Calculated properties

r2SCAN+U gives Mn₅O₈ in R3̄ a density of 4.83 g/cm³ and an energy above competing phases of 24 meV/atom. As measured, Mn5O8 (monoclinic, C2/m) has a density of 4.85 g/cm³ (293 K).
r²SCAN predicts that double perovskite Ca₂O₆ScTa has a density of 5.48 g/cm³, an energy above competing phases of -31 meV/atom and a cohesive energy of 6.82 eV/atom.
r²SCAN predicts that LaNb₃O₆ in R32 has a density of 6.26 g/cm³ and a cohesive energy of 7.02 eV/atom.
r2SCAN+U predicts that Fr2NiCl4 in Cmcm has a density of 4.62 g/cm³.
r²SCAN predicts that cubic PbZrO3 in Pm-3m has a density of 7.99 g/cm³, an energy above competing phases of 92 meV/atom and a cohesive energy of 6.06 eV/atom. Measurements on it find a density of 7.9826 g/cm³ (cubic perovskite, 520 K, X-ray density from lattice constant).
GGA-PBE predicts that Lu3Pt5Al in P-62m (no spin) has a density of 15.06 g/cm³, a cohesive energy of 6.03 eV/atom and a states at Fermi level of 0.57 per eV per atom.
r2SCAN+U gives Ba₃NiO₉Os₂ in P3̄m1 a density of 8.42 g/cm³ and an energy above competing phases of -37 meV/atom.
r²SCAN predicts that Dy2TeS2 in P-3m1 has a density of 6.49 g/cm³ and an energy above competing phases of 19 meV/atom.
DFT-LDA gives Cs3Cu2Br5 in P21/m a density of 4.71 g/cm³.
GGA-PBE predicts that F₃FeLi in P1̄ has a density of 3.57 g/cm³, an energy above competing phases of 56 meV/atom and a cohesive energy of 4.32 eV/atom.
r²SCAN predicts that Mn2Hg15O3 in C2/m has a density of 11.92 g/cm³, a cohesive energy of 1.57 eV/atom and a states at Fermi level of 0.24 per eV per atom.
r²SCAN predicts that Bi₂LuMg₂Rh₅ in R3̄m has a density of 11.19 g/cm³, a cohesive energy of 4.41 eV/atom and a states at Fermi level of 0.52 per eV per atom.
r2SCAN+rVV10 predicts that Cs₃PdSb in Cmcm has a density of 4.68 g/cm³, an energy above competing phases of 67 meV/atom, a cohesive energy of 2.31 eV/atom and a states at Fermi level of 0.22 per eV per atom.
r²SCAN predicts that H₉Zr₈ in R32 has a density of 5.98 g/cm³, an energy above competing phases of 89 meV/atom, a cohesive energy of 4.34 eV/atom and a states at Fermi level of 0.50 per eV per atom.
r²SCAN gives Cu₂Se₃Si in Cc a density of 5.25 g/cm³, an energy above competing phases of 19 meV/atom and a cohesive energy of 3.69 eV/atom. Measurements on Cu2Se3Si (Cc) find a density of 5.15 g/cm³ (β, monoclinic).
r²SCAN gives SrTcRhSi2 in P4/nmm a density of 6.24 g/cm³, an energy above competing phases of 27 meV/atom, a cohesive energy of 5.27 eV/atom and a states at Fermi level of 0.39 per eV per atom.